Within DFT (r2SCAN), CoCu3 [Pmmm, orthorhombic] is found to have a magnetic moment of 0.47 μB/atom.

NiPtCo4 [P6/mmm, hexagonal] (12 GPa) was studied in MS-B86bl, where its magnetic moment equals 1.45 μB/atom.

Within HSE12s, GaPrSe2 [Pm, monoclinic] is found to have a magnetic moment of 0.50 μB/atom.

Co3Ge [Pm-3m] was studied in hybrid DFT (HSE06), where its magnetic moment equals 1.25 μB/atom.

Within DFT (r2SCAN), Ag4NiCo [P4/mmm, tetragonal] (fixed CoNiCu4 cell) is found to have a magnetic moment of 0.26 μB/atom.

GaAlMn2LaB [P4mm, tetragonal] was studied in PBEsol+SOC, where its magnetic moment equals 0.38 μB/atom.

triiron silicide [I4/mmm, tetragonal] was studied in MVS, where its magnetic moment equals 1.71 μB/atom. When Fe3Si (D0_3 (AlFe3 type), Fm-3m) is measured, the saturation moment per atom is 1.21 μB (6.5 K).

Within PBEsol+SOC, CoRuHfSi [F-43m, cubic] is found to have a magnetic moment of 0.24 μB/atom.

Within DD-r2SCANH, KCrO2 [Cmcm] is found to have a magnetic moment of 0.00 μB/atom.

RuLi3 [P6_3/mmc, hexagonal] was studied in HSE03, where its magnetic moment equals 0.28 μB/atom.

FeGaLa6O2 [Fm-3m, cubic] was studied in DFT (PBEsol) (remark: not the ground state), where its magnetic moment equals 0.30 μB/atom.

TiCrNaS4 [Cm, monoclinic] (2.5 GPa) was studied in optB86b-vdW, where its magnetic moment equals 0.43 μB/atom.